Computed values

rev-vdW-DF2 gives the band of the symmetric Si-H stretch of SiH2 bonded to Si (one mode per cell) at the reacting site after the step Si2H6(g) → Si2H5* + H* (at the two atoms of one dimer (bare Si and bare Ge)) on clean Si(001)-2×1 (2.4 nm² cell) (remark: not checked against measurements; the product may have lower forms) an infrared intensity (per cell, field normal to the surface) of 8.0 km/mol.
r2SCAN+rVV10 predicts that the band of the scissor of CH2 bonded to C and Si (one mode per cell) at the reacting site after the step O-H* + Si(nPr)Cl3 → O-Si(nPr)Cl2* + HCl on amorphous SiO2 with 4.1 OH per nm² (1.5 nm² cell) (remark: not checked against measurements; one small patch, and a learned potential made the glass; the product may have lower forms) has an infrared intensity (per cell, field normal to the surface) of 0.0 km/mol.